1. AgAlGeS4 (#82): DFT (r2SCAN) density of states effective mass for electrons 3.9 mₑ, effective conduction band density of states (300 K) 1.9e+20 cm⁻³, gap to the next-higher conduction band 0.68 eV, m_h* 1.8 mₑ, hole density-of-states effective mass 4.3 mₑ, valence band effective density of states N_v at room temperature 2.3e+20 cm⁻³
2. BaSe2 (#141): r2SCAN+rVV10 electron occupation of the 5p subshell per barium atom 6.0, occupied Ba 5p band centre relative to the VBM -12.95 eV, electron occupation of the 4p subshell per selenium atom 4.8, occupied Se 4p band centre relative to the VBM -2.42 eV